compound & system & theory & remark & C_Q (e²qQ/h) of ¹¹⁵In [MHz] \\
\hline
InGaZnO4 (amorphous) & In atom (bonded to 5 O at 2.02 to 2.40 Å), defect-free, melt-quenched sample 8 & HSE06 on r²SCAN geometries & such values missed their lab check, which had only other elements; a learned potential made the glass & 325 \\